First-principles data

DFT-r2SCAN gives a (021)-oriented surface of Rh2 Sc1 Si1 (Cmcm) a surface energy of 1.83 J m⁻².

DFT-r2SCAN gives a (10-14)-oriented surface of Ca1 Hf1 N2 (R-3m) an ionization potential of 3.41 eV.

DFT-r2SCAN predicts that Al2 Mn1 Si1 (P4_2/mnm) has a D_calc of 3.76 g/cc, an E_compound − E_competing phases of 88 meV/atom and a cohesive energy of 3.93 eV atom⁻¹.

the study of a defect (r²SCAN, against HSE06's band edges, with one trapped carrier's self-interaction removed) gives Li_Mg in pyrite-type magnesium dioxide a defect formation energy E_f (EF at midgap, most favorable chemical potentials) of -0.92 eV.

DFT-r2SCAN predicts that Mg_i in Cu1 Ga5 O8 (F-43m) (remark: with one Ga atom pushed out of its site) has an insertion voltage for a single Mg atom of -0.12 V and a relaxation volume Ω_rel of an interstitial magnesium atom of 20.4 Å³.

r²SCAN+rVV10 predicts that Ag2 Cd1 Se4 Sn1 (Pm) has a degree of elongation of the equilibrium particle shape of 1.05, a Wulff shape flatness of 1.252, a relative area of the most exposed facet family in the Wulff construction of 19 %, a weighted surface energy of the Wulff shape of 0.39 J m⁻², a ΔEf (5 nm particle) of -0.245 eV atom⁻¹ and a degree of sphericity of the equilibrium crystal habit of 0.94.

DFT-HSE06 gives Ge1 O6 Te1 Zn1 (P312) a volume per atom of 10.8 Å^3/atom.

DFT-r2SCAN gives Va_O⁰ in Nb2 O7 Sr3 (Cmcm) (O-rich) an E_form of 6.20 eV.

DFT-r2SCAN predicts that Gd2Pt2Cd (P4/mbm) has a surface energy for the energetically favored orientation and termination of 0.97 J m⁻² and a work function Φ for the most stable facet and termination of 3.61 eV.

DFT-r2SCAN gives cesium heptafluorotungstate(VI) (Pa-3) a modulus of rigidity (G) of 7 GPa and a Young's modulus of elasticity of 17 GPa.

DFT-r2SCAN predicts that Hf1 N3 Sc2 (I4/mmm) has a modulus of rigidity (G) of 184 GPa and a Young's modulus of elasticity of 440 GPa.

DFT-r2SCAN predicts that Li6Ca3Sn5 (Immm) has a compression modulus of 33 GPa.

r²SCAN+U gives TaWO5 (C2/c) a modulus of rigidity (G) of 106 GPa and a Young's modulus of elasticity of 275 GPa.

r²SCAN+rVV10 gives cadmium(II) telluride (face: (2 1 0)) an A({210})/A_total from the Wulff construction of 0.0 %.

a search for surface states (r²SCAN) gives Ba1 Cu1 S3 Sc1 (Cmcm) a calculated energy depth to which empty surface states extend into the bandgap of 0.00 eV, a calculated energy by which filled surface states extend into the bandgap of 0.00 eV and a calculated total extent of surface states into the band gap of 0.00 eV.

DFT-r2SCAN gives the (103) surface of ZrFe2Si2 (I4/mmm) a vacuum work function of 4.26 eV.

DFT-r2SCAN predicts that O_i in Hf3 N4 Zr1 (P6_3/mmc) has an O binding energy (one added atom) of 1.80 eV, a relaxation volume Ω_rel of an interstitial oxygen atom of 10.3 Å³ and a change in total magnetic moment of the cell on adding one O atom of 0.00 μB.

r²SCAN+rVV10 predicts that In1 K1 Te2 (I4/mcm) has a modulus of rigidity (G) of 14 GPa and a Young's modulus of elasticity of 35 GPa.

DFT-r2SCAN gives Mn1 Pt2 Ta1 (I4/mmm) a volume per atom of 15.2 Å^3/atom.

DFT (LDA) predicts that a (0001)-oriented surface of Al2 C2 Nb1 Ti3 (P3m1) has a surface energy of 2.19 J m⁻².

r²SCAN+rVV10 predicts that TiNbB2 (Amm2) has a D_calc of 6.16 g/cc, an E_compound − E_competing phases of -1 meV/atom, a cohesive energy of 6.97 eV atom⁻¹ and a D(EF) of 0.40 per eV per atom.

DFT-r2SCAN predicts that Sb1 Se3 Y1 (P2_1/m) has an ε_elec from r2SCAN of 8.58.

r²SCAN+rVV10 predicts that a (001)-oriented surface of aluminum orthotantalate (C2/m) has an EA (semi-local DFT) of 2.91 eV and a semilocal ionization energy of 7.58 eV.

DFT-r2SCAN predicts that Bi1 Ge1 Pd5 (P4/mmm) has a magnetic moment per atom of 0.00 μB/atom.

DFT-r2SCAN gives Al1 O6 Ru2 (P4_2/mnm) a weighted surface energy of the Wulff shape of 1.38 J m⁻², a relative area of the most exposed facet family in the Wulff construction of 57 %, a Wulff shape flatness of 1, a degree of elongation of the equilibrium particle shape of 1.42 and a ΔEf (5 nm particle) of -1.615 eV atom⁻¹.

DFT-HSE06 gives La2CuInW4O16 (P1) a volume per atom of 14.4 Å^3/atom.

DFT-r2SCAN predicts that Cu4 Ge4 Sc3 (Immm) has a formation energy of -0.61 eV atom⁻¹.

r²SCAN+rVV10 predicts that La5 O12 Pt2 (C2/m) (remark: the magnetic order is undecided) has a magnetic moment per atom of 0.05 μB/atom.

r²SCAN+rVV10 predicts that a (010)-oriented surface of In2 Li2 Se6 Si1 (Cc) (atoms: as cut, against: water) has a semilocal ionization energy of 5.88 eV and an EA (semi-local DFT) of 3.95 eV.

r²SCAN+rVV10 predicts that PbBr4 (P21/c) has a D_calc of 4.92 g/cc, an E_compound − E_competing phases of 142 meV/atom and a cohesive energy of 2.30 eV atom⁻¹.

r²SCAN+U gives a (010)-oriented surface of O8 V1 W2 Y1 (P2/c) a H2O adsorption energy (ΔE_ads) at a cationic metal or metalloid center of -1.35 eV, a CO adsorption energy (ΔE_ads) at a cationic metal or metalloid center of -0.50 eV and a relative energy of adsorption ΔEad(CO) − ΔEad(H2O) at a surface metal or metalloid ion of 0.85 eV.

DFT-r2SCAN gives L11 PdPt a compression modulus of 210 GPa.